First-principles data

Task: estimate the DFT-LDA result for LiIrBiAsO6 in R3 (remark: doubtful: the cell and its end members may not have kept one structure).
Answer: enthalpy of mixing ΔH_mix from the R3 end members LiIrBi2O6 and LiIrAs2O6 -55.32 meV per atom